First-principles data

[DFT-HSE06] hexagonal strontium gold arsenide SrAuAs (P6₃/mmc, no. 194): theoretical HOMO-LUMO energy gap ΔE_HL = 0.040 eV
[DFT-r2SCAN] monoclinic SnGe₃Se₈ (C2, no. 5): lattice parameter a = 8.521 Å, unit-cell parameter b = 9.702 Å, length of lattice vector c = 8.521 Å
[HISS] LaCu3P2 (C2/m): theoretical energy band gap = 0.00 eV
[DFT-PBEsol] monoclinic NbW₂Mo₈ intermetallic (C2/m, no. 12): theoretical energy band gap = 0.00 eV
[HSE12s] tetragonal FeRhNi₂ intermetallic (P4/mmm, no. 123): average DOS within approximately ±0.4 eV of the Fermi level = 0.279 states/eV per atom, spin polarization P close to the Fermi level = -44.81 %, maximum local spin moment = 3.679 μ_B
[DFT-PBEsol] triclinic sodium cobalt oxide Na₄CoO₄ (P1̄, no. 2), Vac_Na⁰ defect (site 3 of 4), 36-site supercell, all Δμ = 0 relative to the elemental phases (remark: not the ground state): E_f = 2.56 eV
[DFT-r2SCAN] rhombohedral AgCuNiSn intermetallic (R3̄m, no. 166), (101̄0) slab, t_film = 3.8 Å: work function = 4.01 eV
[WC] tetragonal CuPN₂ (I4̄2d, no. 122), Bi_Cu defect, 1 out of 8 (remark: doubtful: it includes the strain energy of another functional's geometry): substitutional energy = 6.32 eV